Computed values

formula  space group  system  method  remark  result
an isolated pair of neutral B and Lu atoms  -  lowest electronic state found, relative to the separate atoms  scalar-relativistic Hartree-Fock  not checked against measurements  interaction energy (1 Å apart) 41.86 eV; interaction energy (1.1 Å apart) 26.39 eV; interaction energy (1.2 Å apart) 17.27 eV; interaction energy (1.3 Å apart) 11.79 eV; interaction energy (1.4 Å apart) 8.335 eV; interaction energy (1.5 Å apart) 5.743 eV
Co1 Si2  #225  free-standing 3.99 nm thick (111) film, 39-atomic-layer slab, Si-terminated on both sides, unrelaxed spacing of 0.77 Å to the subsurface Co layer  RPBE on rescaled r2SCAN geometries  not checked against measurements  excess energy over the bulk crystal (0 K) 0.053 eV/atom; excess energy per nominal surface area (0 K) 1.33 J/m²
theta-TaN  #187  H interstitial migration, path: the lowest for long-range travel along one line  PBEsol  not checked against measurements  migration barrier 1.54 eV; migration volume (positive if pressure raises the barrier) -0.4 Å³; slope of the migration barrier with tensile biaxial strain in the (001) plane 96 meV/%; slope of the migration barrier with tensile strain under uniaxial stress along [100] (minimum over orientations) 1 meV/%; slope of the migration barrier with tensile strain under uniaxial stress along [100] (maximum over orientations) 50 meV/%
GaN (wurtzite), Gd content 33.3% of cation sites  -  film orientation (0001), -1% biaxial strain, Ga32Gd16N48 simulation cell, one quasi-random structure  PBEsol  the same calculation in r2SCAN+rVV10 missed its lab check  optical permittivity perpendicular to c 6.81; optical permittivity along c 6.89